Computed values

Crystal  Theory  Remark  Binding energy (at its deepest site, against the free atom, positive if bound) [eV]  Energy relative to an adatom on the pristine sheet (at its deepest site) [eV]
V/1T-TiS₂ monolayer with one upper-face S monovacancy (one V atom, no substrate)  rev-vdW-DF2 on r2SCAN+rVV10 geometries  the same calculation in r2SCAN+rVV10 missed its lab check; a lower state that displaces an atom of the sheet isn't counted  4.39  0.60
one Hf atom on a free-standing trigonal-prismatic (1H) WSe₂ monolayer with two adjacent Se top-bottom pairs missing  RPBE on r2SCAN+rVV10 geometries  the same calculation in r2SCAN+rVV10 missed its lab check; at its deepest site the atom has taken the place of one W, which it pushed off  5.15  -4.17